Computed values

HSE06 on r²SCAN geometries run on a-InGaZnO4 at a low density of 5.53 g/cm³, O atom (bonded to 1 In, 1 Ga and 1 Zn; 3.94 Å from the defect) at interstitial H (charge -1; as H on metal; nearest metals Ga at 1.6 Å, In at 2.5 Å, In at 2.5 Å, Zn at 2.6 Å and Ga at 2.6 Å) (remark: such values missed their lab check; a learned potential made the glass; usually not the lowest form at this charge) finished: ¹⁷O quadrupolar coupling constant C_Q = 5.97 MHz